Calculated properties

| Formula | System | Functional | Remark | Lower limit of log10 of the uptake rate on Mo(110) over that on bare HfO2 (400 °C) | Lower limit of log10 of the uptake rate on Mo(110) over that on bare HfO2 (550 °C) | Upper limit of log10 of the uptake rate on Mo(110) over that on bare HfO2 (400 °C) | Upper limit of log10 of the uptake rate on Mo(110) over that on bare HfO2 (550 °C) |
|---|---|---|---|---|---|---|---|
| bare Mo(110) versus bare amorphous HfO2 | initial uptake of MoCl5 after the inhibitor aniline (100 Pa; a full layer wherever it stays), precursor at 10 Pa | transition-state theory on r²SCAN+rVV10 (no better than guessing on published processes) | this method missed its lab check on sticking probabilities; first steps on ideal surfaces, not a film's selectivity; one patch of a glass that a learned potential made; the limits are for a further step that takes 1 s or no time; this approach missed its lab check on selectivity; uptake on bare HfO2 may be too high | -1.8 | -2.3 | 0.0 | 0.0 |